Calculated properties

Task: estimate the r²SCAN result for a Zn atom (neighbours O at 1.83, 1.85 and 2.40 Å; nearest metal In at 2.80 Å; 2.42 Å from the defect) at an O vacancy holding one H (charge 0; as H on metal; the missing O was bonded to 2 In and 1 Zn; nearest metals In at 1.6 Å, Zn at 2.4 Å, In at 2.4 Å, Ga at 3.0 Å and In at 3.7 Å) in underdense amorphous InGaZnO₄ of density 4.75 g/cm³ (remark: a learned potential made the glass; it may ionize in a larger cell; this form is never the stable one in HSE06).
Answer: s contribution to the local spin moment in the PAW sphere 0.028 electrons, p contribution to the atom's net spin in its projector augmented-wave (PAW) sphere 0.045 electrons and d spin density integrated over the atom's PAW sphere 0.022 electrons

Q: What does HSE06 on r2SCAN geometries give for an O atom (neighbours Ga at 1.82 Å (which has 3 O), Ga at 1.86 Å (4 O), Zn at 1.96 Å (4 O); 3.21 Å from the defect) at an O vacancy holding one H (charge 0; as H on metal; the missing O was bonded to 1 Ga and 2 Zn; nearest metals Zn at 1.8 Å, Zn at 2.1 Å, Zn at 2.7 Å, Ga at 2.7 Å and Zn at 2.8 Å) in a-GaZnO (Ga:Zn = 1:5) (remark: a learned potential made the glass; this form is never the stable one in HSE06)?
A: The s contribution to the local spin moment in the PAW sphere is 0.007 electrons and the p contribution to the atom's net spin in its projector augmented-wave (PAW) sphere is 0.072 electrons.

Task: estimate the r²SCAN result for an O atom (neighbours Zn at 1.98 Å (which has 4 O), Zn at 2.05 Å (4 O), In at 2.09 Å (4 O), In at 2.25 Å (6 O); 1.72 Å from the defect) at an O vacancy holding one H (charge 0; as H on metal; the missing O was bonded to 2 In and 2 Zn; nearest metals In at 2.0 Å, Zn at 2.1 Å, Zn at 2.3 Å, In at 2.6 Å and Zn at 2.7 Å) in a-InZnO (In:Zn = 1:3) (remark: a learned potential made the glass; it may ionize in a larger cell; this form is never the stable one in HSE06).
Answer: s contribution to the local spin moment in the PAW sphere 0.007 electrons and p contribution to the atom's net spin in its projector augmented-wave (PAW) sphere 0.050 electrons

Task: estimate the r²SCAN result for an O atom (neighbours Ga at 1.85 Å (which has 4 O), Zn at 1.98 Å (4 O), Zn at 2.00 Å (3 O), Zn at 2.27 Å (5 O); 5.92 Å from the defect) at an O vacancy holding one H (charge 0; as H on metal; the missing O was bonded to 2 Ga and 1 Zn; nearest metals Ga at 1.9 Å, Ga at 2.0 Å, Zn at 3.4 Å, Ga at 3.7 Å and Ga at 3.7 Å) in a-GaZnO (Ga:Zn = 1:1) (remark: a learned potential made the glass; this form is never the stable one in HSE06).
Answer: s contribution to the local spin moment in the PAW sphere 0.006 electrons and p contribution to the atom's net spin in its projector augmented-wave (PAW) sphere 0.041 electrons

Task: estimate the r²SCAN result for an O atom (neighbours Ga at 1.85 Å (which has 4 O), Ga at 1.86 Å (5 O), In at 2.20 Å (4 O); 3.64 Å from the defect) at an O vacancy holding one H (charge 0; as H on metal; the missing O was bonded to 1 In and 3 Ga; nearest metals Ga at 1.4 Å, Ga at 2.2 Å, In at 2.3 Å, Ga at 2.7 Å and Ga at 3.3 Å) in a-InGaO (In:Ga = 1:2) (remark: a learned potential made the glass; it may ionize in a larger cell; this form is never the stable one in HSE06).
Answer: s contribution to the local spin moment in the PAW sphere 0.008 electrons and p contribution to the atom's net spin in its projector augmented-wave (PAW) sphere 0.032 electrons

Q: What does LAK on r2SCAN geometries give for an In atom (neighbours O at 2.10, 2.16, 2.19 and 2.20 Å; nearest metal In at 3.16 Å; 1.99 Å from the defect) with the most spin in its sphere at an O vacancy with one H 2.6 Å away (charge 0; as H on metal; the missing O was bonded to 3 In; the metals nearest to the vacant site are In at 2.0 Å, In at 2.1 Å, In at 2.3 Å, Zn at 3.3 Å and Zn at 3.3 Å) in a-InZnO (In:Zn = 5:1) (remark: a learned potential made the glass; it may ionize in a larger cell; this form is never the stable one in HSE06)?
A: The s contribution to the local spin moment in the PAW sphere is 0.120 electrons, the p contribution to the atom's net spin in its projector augmented-wave (PAW) sphere is 0.079 electrons and the d spin density integrated over the atom's PAW sphere is 0.000 electrons.

Q: What does LAK on r2SCAN geometries give for an H atom (neighbours Ga at 1.63 Å (which has 4 O), Ga at 2.00 Å (5 O); nearest O at 2.41 and 2.53 Å) at an O vacancy with one H 4.0 Å away (charge 0; as H on metal; the missing O was bonded to 2 In and 2 Ga; the metals nearest to the vacant site are In at 1.7 Å, Zn at 1.8 Å, Ga at 2.2 Å, Ga at 3.2 Å and Ga at 3.6 Å) in a-InGaZnO (In:Ga:Zn = 2:3:1) (remark: a learned potential made the glass; it may ionize in a larger cell; this form is never the stable one in HSE06)?
A: The s contribution to the local spin moment in the PAW sphere is 0.007 electrons.

Task: estimate the HSE06 on r2SCAN geometries result for an H atom (neighbours Ga at 1.60 Å (which has 3 O), In at 2.06 Å (5 O); nearest O at 2.66 and 2.69 Å) at an O vacancy holding one H (charge 0; as H on metal; the missing O was bonded to 1 In and 2 Ga; nearest metals Ga at 1.7 Å, In at 2.2 Å, Ga at 2.9 Å, Ga at 3.2 Å and Ga at 3.6 Å) in a-InGaZnO (In:Ga:Zn = 1:4:1) (remark: a learned potential made the glass; it may ionize in a larger cell; this form is never the stable one in HSE06).
Answer: s contribution to the local spin moment in the PAW sphere 0.001 electrons

Q: What does LAK on r2SCAN geometries give for an In atom (neighbours O at 2.07, 2.11, 2.21, 2.21 and 2.29 Å; nearest metal Zn at 3.32 Å; 5.21 Å from the defect) at an O vacancy holding one H (charge 0; as H on metal; the missing O was bonded to 2 In, 1 Ga and 1 Zn; nearest metals Zn at 1.9 Å, Ga at 2.0 Å, In at 2.5 Å, In at 3.0 Å and In at 3.6 Å) in amorphous In-Ga-Zn oxide (In:Ga:Zn = 3:2:1) (remark: a learned potential made the glass; it may ionize in a larger cell; this form is never the stable one in HSE06)?
A: The s contribution to the local spin moment in the PAW sphere is 0.018 electrons, the p contribution to the atom's net spin in its projector augmented-wave (PAW) sphere is 0.006 electrons and the d spin density integrated over the atom's PAW sphere is 0.000 electrons.

Task: estimate the r²SCAN result for an H atom (neighbours Ga at 1.79 Å (which has 3 O), In at 1.92 Å (4 O); nearest O at 2.75 and 2.82 Å) at an O vacancy holding one H (charge 0; as H on metal; the missing O was bonded to 1 In, 1 Ga and 1 Zn; nearest metals In at 2.0 Å, Zn at 2.2 Å, Ga at 2.4 Å, Zn at 3.1 Å and Zn at 3.2 Å) in amorphous In-Ga-Zn oxide (In:Ga:Zn = 1:1:2) (remark: a learned potential made the glass; it may ionize in a larger cell; this form is never the stable one in HSE06).
Answer: s contribution to the local spin moment in the PAW sphere 0.005 electrons

Task: estimate the LAK on r2SCAN geometries result for an O atom (neighbours Ga at 1.83 Å (which has 4 O), Ga at 1.85 Å (3 O), Ga at 2.02 Å (5 O); 3.01 Å from the defect) at an O vacancy (charge +1; the missing O was bonded to 3 Ga; nearest metals Ga at 1.9 Å, Ga at 2.0 Å, Ga at 2.4 Å, Ga at 2.9 Å and In at 3.7 Å) in amorphous In-Ga oxide (In:Ga = 1:5) (remark: a learned potential made the glass; this form is never the stable one in HSE06).
Answer: s contribution to the local spin moment in the PAW sphere 0.004 electrons and p contribution to the atom's net spin in its projector augmented-wave (PAW) sphere 0.047 electrons

Q: What does LAK on r2SCAN geometries give for an In atom (neighbours O at 2.05, 2.06, 2.12, 2.22 and 2.22 Å; nearest metal Zn at 3.11 Å; 2.44 Å from the defect) at an O vacancy with one H 2.8 Å away (charge 0; as H on metal; the missing O was bonded to 2 In and 1 Ga; the metals nearest to the vacant site are Ga at 1.8 Å, Ga at 2.3 Å, In at 2.4 Å, Zn at 2.5 Å and In at 2.9 Å) in a-InGaZnO (In:Ga:Zn = 4:2:3) (remark: a learned potential made the glass; it may ionize in a larger cell; this form is never the stable one in HSE06)?
A: The s contribution to the local spin moment in the PAW sphere is -0.002 electrons, the p contribution to the atom's net spin in its projector augmented-wave (PAW) sphere is -0.002 electrons and the d spin density integrated over the atom's PAW sphere is 0.001 electrons.

Task: estimate the HSE06 on r2SCAN geometries result for a Zn atom (neighbours O at 1.90, 1.98 and 2.00 Å; nearest metal Zn at 2.80 Å; 1.89 Å from the defect) with the most spin in its sphere at an O vacancy with one H 2.7 Å away (charge 0; as H on metal; the missing O was bonded to 1 In and 3 Zn; the metals nearest to the vacant site are Zn at 1.9 Å, Zn at 2.0 Å, In at 2.2 Å, Zn at 2.2 Å and Zn at 3.1 Å) in amorphous In-Ga-Zn oxide (In:Ga:Zn = 5:1:6) (remark: a learned potential made the glass; it may ionize in a larger cell; this form is never the stable one in HSE06).
Answer: s contribution to the local spin moment in the PAW sphere 0.062 electrons, p contribution to the atom's net spin in its projector augmented-wave (PAW) sphere 0.046 electrons and d spin density integrated over the atom's PAW sphere 0.007 electrons

Task: estimate the HSE06 on r2SCAN geometries result for a Ga atom (neighbours O at 1.83, 1.87 and 1.89 Å; nearest metal Zn at 2.75 Å; 1.82 Å from the defect) with the most spin in its sphere at an O vacancy (charge +1; the missing O was bonded to 2 Ga and 1 Zn; nearest metals Ga at 1.8 Å, Zn at 1.9 Å, Ga at 2.2 Å, Ga at 2.7 Å and Zn at 3.3 Å) in a-GaZnO (Ga:Zn = 2:1) (remark: a learned potential made the glass; this form is never the stable one in HSE06).
Answer: s contribution to the local spin moment in the PAW sphere 0.118 electrons, p contribution to the atom's net spin in its projector augmented-wave (PAW) sphere 0.120 electrons and d spin density integrated over the atom's PAW sphere 0.012 electrons

Q: What does r²SCAN give for an H atom (neighbours Zn at 1.78 Å (which has 3 O), In at 1.86 Å (4 O); nearest O at 2.70 and 2.70 Å) at an O vacancy holding one H (charge 0; as H on metal; the missing O was bonded to 1 In, 1 Ga and 1 Zn; nearest metals Ga at 2.1 Å, Zn at 2.2 Å, In at 2.2 Å, Zn at 3.3 Å and Zn at 3.5 Å) in a-InGaZnO (In:Ga:Zn = 1:3:6) (remark: a learned potential made the glass; it may ionize in a larger cell; this form is never the stable one in HSE06)?
A: The s contribution to the local spin moment in the PAW sphere is 0.007 electrons.

Task: estimate the LAK on r2SCAN geometries result for an O atom (neighbours Ga at 1.93 Å (which has 4 O), In at 2.20 Å (4 O), In at 2.31 Å (6 O), In at 2.35 Å (6 O); 2.48 Å from the defect) at an O vacancy with one H 3.6 Å away (charge 0; as H on metal; the missing O was bonded to 1 In, 1 Ga and 1 Zn; the metals nearest to the vacant site are In at 1.9 Å, In at 2.0 Å, In at 2.1 Å, In at 3.3 Å and In at 3.8 Å) in a-InGaZnO (In:Ga:Zn = 2:1:2) (remark: a learned potential made the glass; this form is never the stable one in HSE06).
Answer: s contribution to the local spin moment in the PAW sphere 0.007 electrons and p contribution to the atom's net spin in its projector augmented-wave (PAW) sphere 0.057 electrons